* Ti2HfC in Cmmm, no. 65: r2SCAN volume 15.6 Å³/atom
* Sr2BaSb2 in P-3m1, no. 164: r2SCAN (remark: doubtful: two programs disagree under PBEsol) volume 43.0 Å³/atom
* ordered In0.25Ga0.75Te0.5Se0.5 in R3m, no. 160, (0001) in-plane biaxial strain of +1%: LDA volume 27.7 Å³/atom
* ScY3Mg2 in P4/mmm, no. 123, uniaxial strain ε = -1.5% along [100]: r2SCAN volume 28.2 Å³/atom